Simulation summary

a-Ta$_{2}$O$_{5}$ with a surface OH coverage of 4.7 per nm², MoCl5 adsorbed on a full inhibitor layer of aniline (bound by aniline + OH* → C6H6N* + H2O; 3.9 per nm²), 1.27 nm² periodic slab model by transition-state theory on r2SCAN+rVV10 (remark: not checked against measurements; its electronic state is in doubt; one patch of a glass that a learned potential made; the adsorbed precursor is ionized, so this holds only at about one per cell; the slab has a lower form; with estimated vibrations) → Arrhenius desorption activation energy of the intact molecule at 400 °C 0.78 eV, log10 of the desorption prefactor of the molecularly adsorbed species in s⁻¹ at 400 °C 16.4, log10 k$_{des}$ (k$_{des}$ in s⁻¹) for desorption of the intact molecule at 250 °C 8.8, log10 k$_{des}$ (k$_{des}$ in s⁻¹) for desorption of the intact molecule at 400 °C 10.5, log10 k$_{des}$ (k$_{des}$ in s⁻¹) for desorption of the intact molecule at 550 °C 11.6
clean (111) surface of copper, MoO2Cl2 adsorbed on a full inhibitor layer of pyridine (bound by pyridine → C5H4N* + ½ H2; 4.7 per nm²), less one molecule per cell,, 1.48 nm² periodic slab model by transition-state theory on r2SCAN+rVV10 (remark: not checked against measurements; the inhibitors move aside, over an unknown barrier; with estimated vibrations) → Arrhenius desorption activation energy of the intact molecule at 400 °C 1.58 eV, log10 of the desorption prefactor of the molecularly adsorbed species in s⁻¹ at 400 °C 17.4, log10 k$_{des}$ (k$_{des}$ in s⁻¹) for desorption of the intact molecule at 250 °C 2.2, log10 k$_{des}$ (k$_{des}$ in s⁻¹) for desorption of the intact molecule at 400 °C 5.6, log10 k$_{des}$ (k$_{des}$ in s⁻¹) for desorption of the intact molecule at 550 °C 7.7
clean (110) surface of molybdenum, tricarbonyl(cycloheptatriene)molybdenum adsorbed on a full inhibitor layer of 3-hexyne (bound by hexyne → C6H9* + ½ H2; 3.3 per nm²), 1.54 nm² periodic slab model by transition-state theory on optB88-vdW//r2SCAN+rVV10 (remark: not checked against measurements; with estimated vibrations) → Arrhenius desorption activation energy of the intact molecule at 250 °C 0.70 eV, log10 k$_{des}$ (k$_{des}$ in s⁻¹) for desorption of the intact molecule at 150 °C 9.6, log10 k$_{des}$ (k$_{des}$ in s⁻¹) for desorption of the intact molecule at 250 °C 11.2, log10 k$_{des}$ (k$_{des}$ in s⁻¹) for desorption of the intact molecule at 350 °C 12.3
hydroxylated monoclinic ZrO2(-111), with 4.5 bridging OH per nm², butylphosphonic acid adsorbed, 1.33 nm² cell by transition-state theory on ωB97M-V//r2SCAN+rVV10 (remark: not checked against measurements; includes a rearrangement of the surface) → Arrhenius desorption activation energy of the intact molecule at 250 °C 2.43 eV, log10 k$_{des}$ (k$_{des}$ in s⁻¹) for desorption of the intact molecule at 150 °C -8.5, log10 k$_{des}$ (k$_{des}$ in s⁻¹) for desorption of the intact molecule at 250 °C -3.0, log10 k$_{des}$ (k$_{des}$ in s⁻¹) for desorption of the intact molecule at 350 °C 0.8, log10 k$_{des}$ (k$_{des}$ in s⁻¹) for desorption of the intact molecule at 450 °C 3.5
chlorinated ($\bar{1}$11) face of monoclinic-phase HfO$_{2}$ with 2.3 singly coordinated and 6.9 bridging Cl ligands per nm², bis(cyclopentadienyl)ruthenium adsorbed, 1.31 nm² periodic slab model by transition-state theory on HSE06-D3(BJ)//r2SCAN+rVV10 (remark: not checked against measurements; includes the strain of a crowded layer) → Arrhenius desorption activation energy of the intact molecule at 250 °C 0.50 eV, log10 k$_{des}$ (k$_{des}$ in s⁻¹) for desorption of the intact molecule at 150 °C 10.0, log10 k$_{des}$ (k$_{des}$ in s⁻¹) for desorption of the intact molecule at 250 °C 11.2, log10 k$_{des}$ (k$_{des}$ in s⁻¹) for desorption of the intact molecule at 350 °C 12.0, log10 k$_{des}$ (k$_{des}$ in s⁻¹) for desorption of the intact molecule at 450 °C 12.5
amorphous Si3N4 with 4.3 NH2 and 4.3 NH per nm², RuO4 adsorbed on a full inhibitor layer of CF3COOH (bound by CF3COOH + NH2* → C2O2F3* + NH3; 3.4 per nm²), less one molecule per cell,, 1.16 nm² cell by transition-state theory on HSE06-D3(BJ)//r2SCAN+rVV10 (remark: not checked against measurements; one patch of a glass that a learned potential made; the slab has a lower form; with estimated vibrations) → Arrhenius desorption activation energy of the intact molecule at 250 °C 0.48 eV, log10 k$_{des}$ (k$_{des}$ in s⁻¹) for desorption of the intact molecule at 150 °C 9.6, log10 k$_{des}$ (k$_{des}$ in s⁻¹) for desorption of the intact molecule at 250 °C 10.8, log10 k$_{des}$ (k$_{des}$ in s⁻¹) for desorption of the intact molecule at 350 °C 11.5
a-SiO$_{2}$ with a surface OH coverage of 4.1 per nm², MoOF4 adsorbed on a full inhibitor layer of bis(dimethylamino)dimethylsilane (bound by SiMe2(NMe2)2 + H* → SiC4H12N* + C2H7N; 2.1 per nm²), 1.45 nm² periodic slab model by transition-state theory on r2SCAN+rVV10 (remark: not checked against measurements; one patch of a glass that a learned potential made; the slab has a lower form; with estimated vibrations) → Arrhenius desorption activation energy of the intact molecule at 400 °C 1.09 eV, log10 of the desorption prefactor of the molecularly adsorbed species in s⁻¹ at 400 °C 18.1, log10 k$_{des}$ (k$_{des}$ in s⁻¹) for desorption of the intact molecule at 250 °C 7.6, log10 k$_{des}$ (k$_{des}$ in s⁻¹) for desorption of the intact molecule at 400 °C 9.9, log10 k$_{des}$ (k$_{des}$ in s⁻¹) for desorption of the intact molecule at 550 °C 11.4
bare W(110), MoCl5 adsorbed on a full inhibitor layer of ethanol (bound by EtOH → C2H5O* + ½ H2; 6.7 per nm²), 1.48 nm² cell by transition-state theory on r2SCAN+rVV10 (remark: not checked against measurements; each molecule is taken to wait as the bound ion; the adsorbed precursor is ionized, so this holds only at about one per cell; with estimated vibrations) → Arrhenius desorption activation energy of the intact molecule at 400 °C 2.00 eV, log10 of the desorption prefactor of the molecularly adsorbed species in s⁻¹ at 400 °C 16.8, log10 k$_{des}$ (k$_{des}$ in s⁻¹) for desorption of the intact molecule at 250 °C -2.5, log10 k$_{des}$ (k$_{des}$ in s⁻¹) for desorption of the intact molecule at 400 °C 1.9, log10 k$_{des}$ (k$_{des}$ in s⁻¹) for desorption of the intact molecule at 550 °C 4.6
clean (0001) surface of ruthenium, bis(ethylcyclopentadienyl)ruthenium adsorbed on a full inhibitor layer of acetylacetone (enol) (bound by Hacac → C5H7O2* + ½ H2; 2.5 per nm²), 1.57 nm² periodic slab model by transition-state theory on optB88-vdW//r2SCAN+rVV10 (remark: not checked against measurements; with estimated vibrations) → Arrhenius desorption activation energy of the intact molecule at 250 °C 1.05 eV, log10 k$_{des}$ (k$_{des}$ in s⁻¹) for desorption of the intact molecule at 150 °C 5.7, log10 k$_{des}$ (k$_{des}$ in s⁻¹) for desorption of the intact molecule at 250 °C 8.1, log10 k$_{des}$ (k$_{des}$ in s⁻¹) for desorption of the intact molecule at 350 °C 9.7
Cu$_{2}$O(100) with 5.6×10¹⁴ cm⁻² bridging OH (copper native oxide model), MoF6 adsorbed, 1.43 nm² periodic slab model by transition-state theory on optB88-vdW//r2SCAN+rVV10 (remark: not checked against measurements; a structure isn't fully relaxed; an electron probably moves on adsorption; the adsorbed molecule is an ion) → Arrhenius desorption activation energy of the intact molecule at 250 °C 1.28 eV, log10 k$_{des}$ (k$_{des}$ in s⁻¹) for desorption of the intact molecule at 150 °C -0.4, log10 k$_{des}$ (k$_{des}$ in s⁻¹) for desorption of the intact molecule at 250 °C 2.6, log10 k$_{des}$ (k$_{des}$ in s⁻¹) for desorption of the intact molecule at 350 °C 4.5, log10 k$_{des}$ (k$_{des}$ in s⁻¹) for desorption of the intact molecule at 450 °C 5.9
amorphous WO$_{3}$, OH coverage 4.1 nm⁻² (native WOx model), acetic acid adsorbed, 1.46 nm² periodic slab model by transition-state theory on ωB97M-V//r2SCAN+rVV10 (remark: not checked against measurements; one patch of a glass that a learned potential made) → Arrhenius desorption activation energy of the intact molecule at 250 °C 0.98 eV, log10 k$_{des}$ (k$_{des}$ in s⁻¹) for desorption of the intact molecule at 150 °C 6.0, log10 k$_{des}$ (k$_{des}$ in s⁻¹) for desorption of the intact molecule at 250 °C 8.2, log10 k$_{des}$ (k$_{des}$ in s⁻¹) for desorption of the intact molecule at 350 °C 9.7, log10 k$_{des}$ (k$_{des}$ in s⁻¹) for desorption of the intact molecule at 450 °C 10.8
clean (0001) surface of cobalt, MoOF4 adsorbed, 0.84 nm² periodic slab model by transition-state theory on rev-vdW-DF2//r2SCAN+rVV10 (remark: this method missed its lab check on desorption; the adsorbed molecule has a nearly broken bond) → Arrhenius desorption activation energy of the intact molecule at 250 °C 1.02 eV, log10 k$_{des}$ (k$_{des}$ in s⁻¹) for desorption of the intact molecule at 150 °C 5.0, log10 k$_{des}$ (k$_{des}$ in s⁻¹) for desorption of the intact molecule at 250 °C 7.3, log10 k$_{des}$ (k$_{des}$ in s⁻¹) for desorption of the intact molecule at 350 °C 8.9, log10 k$_{des}$ (k$_{des}$ in s⁻¹) for desorption of the intact molecule at 450 °C 10.0